According to DFT-LDA, ScIn3O6 (R-3, #148) has a formation energy of -2.40 eV per atom.
According to r2SCAN meta-GGA, HfZr3N2 (Amm2) has a formation energy of -1.38 eV per atom.